{"compound": "Cs2KSb2Br9", "space_group": "No. 164", "method": "r²SCAN+rVV10", "net magnetic moment [μB per atom]": 0.00}
{"compound": "Na5TbMo4O16", "space_group": "No. 88", "method": "r²SCAN", "remark": "4f moments left out", "net magnetic moment [μB per atom]": 0.00}
{"compound": "chalcopyrite TlAgS2", "method": "r²SCAN", "net magnetic moment [μB per atom]": 0.00}
{"compound": "Hg27NS26", "space_group": "No. 216", "method": "HSEsol", "net magnetic moment [μB per atom]": 0.00}
{"compound": "MnSn3", "space_group": "P-1", "method": "r²SCAN", "remark": "the magnetic order is undecided", "net magnetic moment [μB per atom]": 0.00}
{"compound": "HgCdSe2", "space_group": "I-42d", "method": "r²SCAN+rVV10", "net magnetic moment [μB per atom]": 0.00}
{"compound": "LiSbTe2", "space_group": "No. 166", "method": "r²SCAN+rVV10", "net magnetic moment [μB per atom]": 0.00}
{"compound": "cubic CdO2", "space_group": "No. 205", "method": "r²SCAN", "net magnetic moment [μB per atom]": 0.00}
{"compound": "Ce2Ir12Si7", "space_group": "P-6", "method": "r²SCAN", "net magnetic moment [μB per atom]": 0.00}
{"compound": "ordered NiGe0.25Si0.75", "space_group": "No. 11", "method": "r²SCAN", "net magnetic moment [μB per atom]": 0.00}
{"compound": "LuBi2O4Br", "space_group": "No. 123", "method": "r²SCAN", "net magnetic moment [μB per atom]": 0.00}
{"compound": "CaRhAu", "space_group": "No. 74", "method": "r²SCAN", "net magnetic moment [μB per atom]": 0.00}
{"compound": "BaSm2Mo4O16", "space_group": "No. 15", "method": "HSE", "remark": "4f moments left out", "net magnetic moment [μB per atom]": 0.00}
{"compound": "In8As7N", "space_group": "No. 216", "method": "r²SCAN+rVV10", "net magnetic moment [μB per atom]": 0.00}
{"compound": "CaCuZn3", "space_group": "No. 63", "method": "r²SCAN+rVV10", "net magnetic moment [μB per atom]": 0.00}
{"compound": "VIr2", "space_group": "P4/mmm", "method": "r²SCAN", "net magnetic moment [μB per atom]": 0.00}